crystal & symmetry & system & method & remark & specific surface energy [J/m²] & measured \\
\hline
HfSiC2 & P3m1 & (11-20) surface, 6.6 Å film & DFT (PBE) & doubtful: it includes the strain energy of another functional's geometry & 1.65 & - \\
cotunnite-type CaH2 & Pnma & (010) surface, 5.3 Å film & SCAN & doubtful: it includes the strain energy of another functional's geometry & 0.78 & - \\
(010)-oriented monoclinic ZrS$_{2}$ surface & #14 & 6.3 Å thick film & vdW-DF-cx & doubtful: it includes the strain energy of another functional's geometry & 1.25 & - \\
WAlAs & I4mm & (110) surface, 9.3 Å film & PET-OMat-S (machine-learned potential) & - & 1.53 & - \\
Co & Fm-3m & (111) surface, 12.0 Å film & DFT (PBE) & doubtful: it includes the strain energy of another functional's geometry & 2.07 & Co (Fm-3m): mean surface energy = 1.95 J/m² (solid at melting point) \\
(001)-oriented cubic PdTe$_{2}$ surface & #205 & 13.4 Å thick film & PET-OMat-S (machine-learned potential) & - & 0.22 & - \\
(11$\bar{2}$0)-oriented rhombohedral Zn$_{5}$S$_{3}$Se$_{2}$ surface & #160 & 7.9 Å thick film & DFT (PBE) & - & 0.32 & - \\
(11$\bar{2}$0)-oriented CuPt-ordered InAlP$_{2}$ surface & #160 & 8.0 Å thick film & DFT-LDA & doubtful: it includes the strain energy of another functional's geometry & 0.87 & - \\
(0001)-oriented hcp Ag surface & #194 & 19.1 Å thick film & r2SCAN meta-GGA & doubtful: it includes the strain energy of another functional's geometry & 0.93 & Ag (Fm-3m): mean surface energy = 1.14 J/m² (crystal-vapour) \\
(11$\bar{2}$0)-oriented rhombohedral CuTiO$_{2}$ surface & #166 & 7.3 Å thick film & SevenNet-l3i5 (machine-learned potential) & - & 0.93 & - \\
(001)-oriented rock-salt InN surface & - & 16.3 Å thick film & SevenNet-0 (machine-learned potential) & - & 0.25 & - \\
(0001)-oriented hexagonal Gd$_{2}$O$_{3}$ surface & #164 & 11.9 Å thick film & rigid-ion Morse (force field) & - & 0.55 & - \\